First-principles data

At the r2SCAN+U level, VAlSi₂O₈ in C2, #5 shows a magnetic moment of 0.00 Bohr magnetons per atom.
According to r2SCAN+U, lithium iron oxide (Li₁₀Fe₉O₁₉) in P1̄, #2 has a maximum local magnetic moment of 3.98 μ_B, a volume magnetization μ0M of 0.14 T and an energy of the lowest non-ferromagnetic order relative to the ferromagnetic state of -71 meV per magnetic atom.
At the PBE+U level, cadmium manganese vanadium oxide (CdMnV₂O₆) in P2₁/m, #11 shows a cell volume per atom of 16.0 Å^3/atom.
According to the free ion's multiplets, Sm₂Mg₃In intermetallic in R3̄m, #166 has a μ_eff (free f ion, 300 K) of 1.6 μ_B.